Calculated properties

compound	system	method	remark	A(⁴⁵Sc) principal value of smallest magnitude [MHz]	eigenvalue of the hyperfine matrix A(⁴⁵Sc) with the middle absolute value [MHz]	eigenvalue of the hyperfine matrix A(⁴⁵Sc) with the largest absolute value [MHz]	core-polarisation contribution to A_iso(⁴⁵Sc) [MHz]
4H-carborundum	boron–scandium complex (BC–ScSi), 4H polytype, charge -1, spin 1/2, on the hexagonal site of C and the quasi-cubic site of Si, about Cs symmetry, nucleus: Sc with 3 C at 2.11 to 2.15 Å and 1 B at 2.15 Å, part of the defect, 2.15 Å from the atom with the most spin	DFT-HSE06	transition-metal guests' couplings missed their lab check; the orbital term is left out, and may be large	197	199	297	-27.1